Simulation summary

| crystal | symmetry | system | theory | calculated band gap [eV] |
|---|---|---|---|---|
| LuIrBe4 | F-43m | - | r2SCAN | 0.79 |
| orthorhombic ScLaSr$_{2}$O$_{5}$ | P2$_{1}$2$_{1}$2, no. 18 | - | r2SCAN | 3.92 |
| orthorhombic ReBr$_{2}$Cl$_{2}$ | Cmmm, no. 65 | - | HSE06 | 1.24 |
| monoclinic ZrGaO$_{3}$ | P2$_{1}$/c, no. 14 | no spin | r2SCAN | 3.79 |
| trigonal Ti$_{2}$Li$_{3}$KF$_{12}$ | P312, no. 149 | start: r²SCAN | GW (G₀W₀@r2SCAN) | 9.89 |
| tetragonal Tc$_{2}$NaKO$_{6}$ | P4/mmm, no. 123 | - | HSE06 | 0.00 |
| monoclinic VBiO$_{4}$ | P2$_{1}$/m, no. 11 | - | G0W0 with spin-orbit coupling | 2.17 |
| monoclinic Ta$_{5}$Y$_{11}$O$_{28}$ | C2/m, no. 12 | - | r2SCAN | 0.73 |
| cubic IrMgNaH$_{6}$ | P$\bar{4}$3m, no. 215 | - | HSE06 | 4.81 |
| monoclinic ZrScAg$_{3}$Te$_{5}$ | C2/m, no. 12 | - | r2SCAN+rVV10 | 0.49 |
| Sn2MoO7 | P21/c | - | r2SCAN+rVV10 | 2.09 |
| triclinic Pa$_{3}$In$_{7}$O$_{18}$ | P$\bar{1}$, no. 2 | - | HSE06 | 3.74 |